Calculated properties

Crystal	Space group	System	experimental value	Functional	Remark	Result
Na2TaNbO6	P4/mmm	-	-	MACE-MPA-0 (machine-learned potential)	-	Hill shear modulus 99.60 GPa; E<sub>VRH</sub> 252.8 GPa; elastic tensor component C<sub>11</sub> 391.9 GPa; elastic tensor component C<sub>12</sub> 77.93 GPa; elastic tensor component C<sub>13</sub> 77.12 GPa; elastic tensor component C<sub>33</sub> 395.4 GPa
CoNiRuSi<sub>6</sub>	No. 156	(0001)-plane biaxial strain: -1.5%	-	DFT-LDA	-	DOS near E<sub>F</sub> (about ±0.2 eV) 0.376 states/eV per atom
HfZr2NbO8	P-4m2	at 4 GPa	-	DFT (PBEsol)	-	unit cell dimension a 3.544 Å; unit-cell parameter c 10.11 Å; volumetric mass density 7.607 g/cm³; mean nearest-neighbour distance 2.061 Å; shortest Zr nearest-neighbour distance 2.068 Å; distance from Zr to its farthest first-shell neighbor 2.070 Å
BiTe	Fm-3m	+1.5% biaxial strain in the (110) plane	-	TPSS	-	DOS near E<sub>F</sub> (about ±0.2 eV) 0.841 states/eV per atom
1T-platinum diselenide	-	uniaxially strained by -1% along [0001]	-	PBE+D3(BJ)	-	softest optical mode frequency at q = 0 (negative if unstable) 160.0 cm-1
Cu<sub>6</sub>NiPt	No. 123	-	-	EAM (force field)	-	Hill shear modulus 59.43 GPa; E<sub>VRH</sub> 157.1 GPa; elastic tensor component C<sub>11</sub> 189.6 GPa; elastic tensor component C<sub>12</sub> 128.3 GPa; elastic tensor component C<sub>13</sub> 125.0 GPa; elastic tensor component C<sub>33</sub> 187.8 GPa
CoLa<sub>2</sub>O<sub>5</sub>Sr	No. 140	-	-	PBE+U	-	heat of formation -3.1 eV atom⁻¹
C15 HfZn<sub>2</sub>	No. 227	-	-	LDA+SOC	-	DOS near E<sub>F</sub> (about ±0.2 eV) 1.120 states/eV per atom
21R-SiC	R3m	+1.5% uniaxial strain along [0001]	-	Vashishta (force field)	-	E<sub>strained</sub> − E<sub>unstrained</sub> 2.580 meV per atom; uniaxial tensile stress (negative in compression) 5.321 GPa
hexagonal LaH3O3	P63/m	-	formation enthalpy = -1410 kJ/mol (298.15 K)	MACE-MPA-0 (machine-learned potential)	-	heat of formation -2.1 eV atom⁻¹
KMgYN2	P-4m2	-	-	TPSS	-	m<sub>e</sub>* 0.32 m0
ordered W<sub>0.5</sub>Mo<sub>0.5</sub>O<sub>3</sub>	No. 38	(001)-plane biaxial strain: +2%	-	r2SCAN meta-GGA	-	softest optical mode frequency at q = 0 (negative if unstable) -177.4 cm-1
CaNiO<sub>6</sub>Si<sub>2</sub> clinopyroxene	-	uniaxially strained by -1% along [001]	-	PBE+U	-	net magnetic moment μ 0.2 μ_B/atom
HfOSe	-	nanosheet, strained +2% along both in-plane axes	-	rVV10	doubtful	electron affinity (EA) 2.6 eV
LiNaNb<sub>2</sub>O<sub>6</sub>	No. 146	-	-	DFT (PBEsol)	-	direction-averaged hole mass m<sub>h</sub> (harmonic mean) 2.545 m0
Cd<sub>2</sub>MgSe<sub>2</sub>Te	No. 156	-	-	PBE+D3	-	direction-averaged hole mass m<sub>h</sub> (harmonic mean) 0.268 m0
InNbS<sub>2</sub>	No. 187	-	-	MACE-MPA-0 (machine-learned potential)	-	softest optical mode frequency at q = 0 (negative if unstable) 20.60 cm-1
AuMg<sub>3</sub>	No. 194	-	-	r2SCAN meta-GGA	doubtful: it includes the strain energy of another functional's geometry	heat of formation -0.4 eV atom⁻¹
PZO	No. 221	pressure: 5 GPa	PbZrO3 (cubic perovskite, Pm-3m) at ambient pressure: C11 = 212.3 GPa (single crystal, paraelectric phase, about 151 K above the antiferroelectric transition, Brillouin light scattering), C44 = 62.6 GPa (single crystal, paraelectric phase, close to the antiferroelectric transition temperature, Brillouin light scattering)	rVV10	-	Hill shear modulus 84.64 GPa; E<sub>VRH</sub> 219.5 GPa; elastic tensor component C<sub>11</sub> 341.4 GPa; elastic tensor component C<sub>12</sub> 98.76 GPa; elastic tensor component C<sub>44</sub> 66.29 GPa
GeHf<sub>3</sub>O<sub>8</sub>	No. 148	-	-	DFT (PBEsol)	-	elastic tensor component C<sub>33</sub> 459.1 GPa; elastic tensor component C<sub>44</sub> 101.0 GPa; Poisson's ratio from the Hill-averaged bulk and shear moduli 0.325; v<sub>L</sub> (polycrystal) 6.407 km s⁻¹; S-wave velocity of the polycrystalline material 3.263 km s⁻¹; Debye temperature Θ<sub>D</sub> from the average sound velocity 495.8 K
ordered Hg<sub>0.25</sub>Zn<sub>0.75</sub>S	No. 156	(0001)-plane biaxial strain: +0.75%	-	DFT (PBE)	without LO-TO splitting	highest phonon wavenumber at q = 0 (without LO–TO splitting) 319 cm-1
BaO<sub>6</sub>PbZr<sub>2</sub>	No. 8	(100)-plane biaxial strain: -0.75%	-	HSE06@PBE	-	computed energy gap 5.2 eV
HfO<sub>8</sub>Ti<sub>2</sub>Zr	No. 21	(001)-plane biaxial strain: +0.75%	-	DFT (PBE)	-	computed energy gap 2.3 eV
ScInN2	R-3m	-	-	DFT (PBEsol)	-	computed min. direct gap 2.520 eV
hafnium nitride iodide	-	nanosheet, strained -1% along both in-plane axes	-	HSEsol	-	IP 5.4 eV
LaP<sub>2</sub>Ru<sub>2</sub>	No. 139	-	-	WC	-	DOS near E<sub>F</sub> (about ±0.2 eV) 0.489 states/eV per atom
Br<sub>2</sub>NbSe<sub>2</sub>	No. 12	(001)-plane biaxial strain: +3.6%, cell clamped out of plane	-	r²SCAN+D3(BJ)-ATM	doubtful	direction-averaged optical dielectric constant 6.194; n<sub>∞</sub> (orientational average) 2.489
AsClCoZn	No. 8	-	-	PBE+D3(BJ)	not the ground state	V/N 21 Å³/atom
Al<sub>4</sub>Ba	No. 139	-	-	RPBE	-	softest optical mode frequency at q = 0 (negative if unstable) 75.56 cm-1
In<sub>5</sub>N<sub>6</sub>Sc	No. 8	-	-	mBJ	-	direction-averaged hole mass m<sub>h</sub> (harmonic mean) 0.531 m0
Cu2WS4	P-42m	-3% biaxial strain in the (001) plane	-	PBE+D3(BJ)	-	E<sub>strained</sub> − E<sub>unstrained</sub> 16.35 meV per atom; average in-plane normal stress (+ tensile, − compressive) -4.386 GPa
BrClLi<sub>6</sub>O<sub>2</sub>	No. 123	uniaxially strained by +2.4% along [001]	-	HSE06@PBE	-	computed energy gap 6.0 eV